Computed values

formula & case & method & length of the Pt–C bond that is cleaved in the reaction [angstrom] & Mayer bond order for the platinum–carbon bond that undergoes cleavage in the reaction & length of the Ge–H bond that is cleaved in the reaction [angstrom] & Mayer bond order for the germanium–hydrogen bond that undergoes cleavage in the reaction & Pt–H distance (bond formed in the reaction) [angstrom] & Mayer bond index of the Pt-H bond that the reaction creates \\
\hline
transition state of the gas-phase ligand exchange Pt(CH3)2(cod) + GeH4 → PtH(CH3)(cod) + GeH3CH3 & singlet path, step 1 of 2; cod: 1,5-cyclooctadiene & ωB97X-D3(BJ) & 2.15 & 0.86 & 1.66 & 0.67 & 1.78 & 0.26 \\